With GGA-PBEsol, we obtain for a (001)-oriented alpha-V₂Cu₃O₈ surface (P-1) (film thickness 18.2 Å) a density of states within about 0.2 eV of the Fermi level of 0.361 states/eV per atom, a spin polarisation near the Fermi level of -71.11 % and a largest spin moment on one atom of 0.499 μB.
With HSE, we obtain for a neutral H vacancy in Cs4HF3 (Pm-3m) (32-atom cell) a computed widest gap near the Fermi level of 2.559 eV, a computed gap between filled and empty levels of 0.775 eV, a net spin moment of the cell of 1 μB and a largest spin moment on one atom of 0.025 μB.
With HSE, we obtain for hexagonal CuHf₆Te₂ (P-62m) a density of states within about 0.4 eV of the Fermi level of 0.399 states/eV per atom.
With HSE, we obtain for rhombohedral AlV₂N (R-3m) a density of states within about 0.2 eV of the Fermi level of 0.629 states/eV per atom and a mean Fermi velocity of 2.722 10⁵ m/s.
With DD-RSH-CAM, we obtain for a neutral v_{Br} center (site 1 of 3) in orthorhombic GaCsBr₄ (Pnma) (24 atoms per supercell) (remark: doubtful) a computed widest gap near the Fermi level of 3.328 eV.
Calculations on a neutral Sn_{Ge} center in a sheet of Ge₂SnF₈ (33-atom supercell, elemental reference states) with GGA-PBEsol yield a formation energy of -0.67 eV.
With r2SCAN+D4+SOC, we obtain for the (101) surface of Sr2Cu (I4/mcm) (10.3 Å film) (remark: doubtful: it includes the strain energy of another functional's geometry) a surface energy of 0.41 J/m2.
Calculations on a Bi_{Co} center (site 1 of 2) in tavorite CoLiSO₄F (substituted fraction x = 1/4) with r²SCAN yield a lattice constant a of 5.181 Å, a lattice constant b of 5.554 Å, a lattice constant c of 7.514 Å, a mean distance from the doped site to its 6 nearest neighbours of 2.315 Å and a change in volume per atom of 7.790 %.